Calculated properties

LDA run on C15 HfZn2, Zr atom occupying a Hf lattice site, 1 in 8 (remark: doubtful: it includes the strain energy of another functional's geometry) finished: ΔE_sub = -0.15 eV
PBE+D3(BJ) run on InF3 (R-3c, #167), Sn atom occupying an In lattice site, 1 in 8 (remark: doubtful: it includes the strain energy of another functional's geometry) finished: ΔE_sub = 1.03 eV
LDA run on ZrTiSi4 (Amm2, #38), Ge atom occupying a Si lattice site (site 4 of 4), 1 in 20 (remark: doubtful: it includes the strain energy of another functional's geometry) finished: ΔE_sub = 0.24 eV
PBE run on GaP (R3m, #160), Sn atom occupying a Ga lattice site, under +1.6% of biaxial strain in the (111) plane, 1 in 16 finished: ΔE_sub = 1.74 eV
PBE+D3(BJ) run on HfSn3Se8 (P2/m, #10), Te atom occupying a Se lattice site (site 3 of 4), 1 in 16 finished: ΔE_sub = 0.47 eV
PET-OMat-S (machine-learned potential) run on Y2PF3 (Cmmm, #65), C atom occupying a P lattice site, 1 in 4 finished: ΔE_sub = 3.67 eV
PBE run on Ga3PAs2 (P3m1, #156), Sn atom occupying a P lattice site, 1 in 4 (remark: doubtful: it includes the strain energy of another functional's geometry) finished: ΔE_sub = 1.80 eV
PBE run on Ga4P3N (P-43m, #215), Si atom occupying a N lattice site, 1 in 4 finished: ΔE_sub = 0.33 eV